Simulation summary

HfPd [Cmcm], Pt substituting for Pd (Pt_Pd), substitution level 1/12 by PBEsol => density of states within about 0.4 eV of the Fermi energy 0.691 states/eV per atom
Cu2O3Sr [Cmmm], F substituting for O (F_O) (3-fold site), 16.7% F substitution by r2SCAN+SOC => density of states within about 0.4 eV of the Fermi energy 0.305 states/eV per atom
GeIrNi7Si7 [Pm], Zn substituting for Ni (Zn_Ni) (site 7 of 7), substitution level 1/14 by HSE06 => density of states within about 0.4 eV of the Fermi energy 0.213 states/eV per atom
Ni3PdSe6 [R3] by r2SCAN+rVV10 => density of states within about 0.4 eV of the Fermi energy 0.547 states/eV per atom
AuPt [P4/nmm] by HISS => density of states within about 0.4 eV of the Fermi energy 0.460 states/eV per atom
Ru5Ta [C2/c], neutral Ta on the Ru site (Ta_Ru) (next to 10 Ru and 2 Ta), cell size N_atoms = 36 by PBEsol => density of states within about 0.4 eV of the Fermi energy 0.970 states/eV per atom
Ti2V8GeSi5 [P1], neutral H interstitial, 32-atom cell by PBEsol (remark: doubtful: it relaxed to a cell whose proportions differ from the given one's by over 8%) => density of states within about 0.4 eV of the Fermi energy 0.766 states/eV per atom
Ge3NTi5 [P6_3/mcm], neutral N on the Ge site (N_Ge), cell size N_atoms = 36 by HSE06 => density of states within about 0.4 eV of the Fermi energy 0.415 states/eV per atom
1T-NbSe2, Pb substituting for Nb (Pb_Nb), 25% Pb substitution by LDA => density of states within about 0.4 eV of the Fermi energy 0.414 states/eV per atom
GeNi2Sr [P6_3/mmc], Ag substituting for Ni (Ag_Ni), substitution level 1/16 by LDA => density of states within about 0.4 eV of the Fermi energy 0.615 states/eV per atom
Mg6Sn3Sr2 [P31m] by PBEsol => density of states within about 0.4 eV of the Fermi energy 0.344 states/eV per atom
Au [Fm-3m], Ir substituting for Au, 1 in 27 by vdW-DF2 (remark: doubtful) => density of states within about 0.4 eV of the Fermi energy 0.282 states/eV per atom
MgZrPtPd [F-43m] by HSE06 => density of states within about 0.4 eV of the Fermi energy 0.492 states/eV per atom
Co2NiPt12 [I4/m] by PBEsol => density of states within about 0.4 eV of the Fermi energy 1.384 states/eV per atom, spin polarization ratio near the Fermi energy -24.86 %, highest spin moment of any atom 1.961 Bohr magnetons, Pt4Ni–Pt4Co mixing energy (I4/m endmembers as reference) 0.296 meV per atom
gamma-TiCu [P4/nmm], Mn substituting for Ti, 1 in 16 by optPBE-vdW => density of states within about 0.4 eV of the Fermi energy 0.669 states/eV per atom, spin polarization ratio near the Fermi energy 6.49 %, total spin magnetic moment of the cell 2.284 Bohr magnetons, highest spin moment of any atom 2.935 Bohr magnetons
AsGa3InN3 [Cm], C substituting for N (C_N) (next to 3 Ga and 1 In), substitution level 1/12 by r2SCAN => density of states within about 0.4 eV of the Fermi energy 0.093 states/eV per atom